Calculated properties

1. Sr$_{2}$Mn$_{2}$NiSb$_{4}$ (P4mm): r2SCAN energy above the convex hull of competing phases 51 meV/atom, electronic density of states at the Fermi level N(E$_{F}$) 0.37 per eV per atom
2. Ac$_{4}$Cu$_{3}$IrO$_{12}$ (P$\bar{1}$): r2SCAN energy above the convex hull of competing phases -5 meV/atom, electronic density of states at the Fermi level N(E$_{F}$) 0.11 per eV per atom
3. Li$_{2}$NiFe$_{3}$F$_{12}$ (P2): r²SCAN+U energy above the convex hull of competing phases 26 meV/atom
4. NaCuO$_{2}$ (Cmcm): r²SCAN+rVV10 energy above the convex hull of competing phases 21 meV/atom
5. Rb5TlO4 (P-1): r2SCAN energy above the convex hull of competing phases 10 meV/atom
6. LiTl$_{2}$AgTe$_{2}$ (P$\bar{4}$m2): r²SCAN+rVV10 energy above the convex hull of competing phases 19 meV/atom
7. K$_{2}$CuAlP$_{2}$ (Ibam): r2SCAN energy above the convex hull of competing phases 37 meV/atom
8. FeBe$_{3}$ (Pm$\bar{3}$m): r2SCAN energy above the convex hull of competing phases 12 meV/atom, electronic density of states at the Fermi level N(E$_{F}$) 0.19 per eV per atom
9. Rb$_{2}$AgIrF$_{6}$ (Fm$\bar{3}$m): r2SCAN energy above the convex hull of competing phases 47 meV/atom
10. Ce2In4GaBi (I4/mmm): r2SCAN energy above the convex hull of competing phases 50 meV/atom, electronic density of states at the Fermi level N(E$_{F}$) 0.71 per eV per atom
11. Y$_{2}$Mg$_{7}$S$_{10}$ (C2/m): PBE energy above the convex hull of competing phases 16 meV/atom
12. CsV$_{3}$Sn$_{3}$Sb$_{2}$ (P3m1): r2SCAN energy above the convex hull of competing phases 48 meV/atom, electronic density of states at the Fermi level N(E$_{F}$) 0.40 per eV per atom